{"formula": "alpha-Al2O3", "sg": "R-3c", "case": "Si on Al's site next to interstitial H, in its lowest form at each charge", "xc": "DD-r²SCAN", "remark": "the pair may not be bound; not checked against measurements", "lowest principal value of the elastic dipole (positive if it expands the crystal) (charge +2, Fermi level at the valence band top) [eV]": -6.8, "middle principal value of the elastic dipole (positive if it expands the crystal) (charge +2, Fermi level at the valence band top) [eV]": -2.7, "highest principal value of the elastic dipole (positive if it expands the crystal) (charge +2, Fermi level at the valence band top) [eV]": 14.4}
{"formula": "zinc blende GaAs", "sg": "F4̄3m", "case": "Hᵢ, in the lowest-energy configuration along its migration path", "xc": "r²SCAN", "remark": "this method missed its lab check", "lowest principal value of the elastic dipole (positive if it expands the crystal) (charge +1, Fermi level at the valence band top) [eV]": 4.6, "middle principal value of the elastic dipole (positive if it expands the crystal) (charge +1, Fermi level at the valence band top) [eV]": 4.6, "highest principal value of the elastic dipole (positive if it expands the crystal) (charge +1, Fermi level at the valence band top) [eV]": 8.5}
{"formula": "4H-SiC", "sg": "P63mc", "case": "F on C's site next to a vacancy of Si, in its lowest form at each charge", "xc": "r²SCAN", "remark": "not checked against measurements", "lowest principal value of the elastic dipole (positive if it expands the crystal) (charge -1, Fermi level at the valence band top) [eV]": 3.8, "middle principal value of the elastic dipole (positive if it expands the crystal) (charge -1, Fermi level at the valence band top) [eV]": 4.1, "highest principal value of the elastic dipole (positive if it expands the crystal) (charge -1, Fermi level at the valence band top) [eV]": 10.4}
{"formula": "baddeleyite-type HfO₂", "case": "nearest-neighbor V_O–C_O pair, ground-state structure at each charge state q", "xc": "DD-r²SCAN", "remark": "not checked against measurements", "lowest principal value of the elastic dipole (positive if it expands the crystal) (charge -2, Fermi level at the valence band top) [eV]": 2.2, "middle principal value of the elastic dipole (positive if it expands the crystal) (charge -2, Fermi level at the valence band top) [eV]": 7.3, "highest principal value of the elastic dipole (positive if it expands the crystal) (charge -2, Fermi level at the valence band top) [eV]": 16.0}
{"formula": "alpha-Ti", "sg": "P6₃/mmc", "case": "nearest-neighbor V_Ti–W_Ti pair, in the lowest-energy configuration along its migration path", "xc": "RPBE", "remark": "a rival form or path lies close; the same calculation in PBEsol missed its lab check", "lowest principal value of the elastic dipole (positive if it expands the crystal) [eV]": -8.2, "middle principal value of the elastic dipole (positive if it expands the crystal) [eV]": -6.6, "highest principal value of the elastic dipole (positive if it expands the crystal) [eV]": -3.6}
{"formula": "diamond cubic Si", "sg": "Fd-3m", "case": "interstitial Be, in its lowest form at each charge", "xc": "r²SCAN", "lowest principal value of the elastic dipole (positive if it expands the crystal) (charge +1, Fermi level at the valence band top) [eV]": 0.0, "middle principal value of the elastic dipole (positive if it expands the crystal) (charge +1, Fermi level at the valence band top) [eV]": 0.0, "highest principal value of the elastic dipole (positive if it expands the crystal) (charge +1, Fermi level at the valence band top) [eV]": 8.7}
{"formula": "HfZrO₄", "sg": "Pc", "case": "Ta_Hf, ordered alloy, lowest-energy configuration for each charge state", "xc": "HSE06", "remark": "the supercell may bias an open shell's anisotropy; not checked against measurements", "lowest principal value of the elastic dipole (positive if it expands the crystal) (charge 0) [eV]": -3.2, "middle principal value of the elastic dipole (positive if it expands the crystal) (charge 0) [eV]": -2.4, "highest principal value of the elastic dipole (positive if it expands the crystal) (charge 0) [eV]": -1.3}
{"formula": "α-quartz SiO₂", "case": "Nᵢ, ground-state structure at each charge state q", "xc": "DD-r²SCAN", "remark": "not checked against measurements", "lowest principal value of the elastic dipole (positive if it expands the crystal) (charge +1, Fermi level at the valence band top) [eV]": -0.3, "middle principal value of the elastic dipole (positive if it expands the crystal) (charge +1, Fermi level at the valence band top) [eV]": 2.3, "highest principal value of the elastic dipole (positive if it expands the crystal) (charge +1, Fermi level at the valence band top) [eV]": 3.8}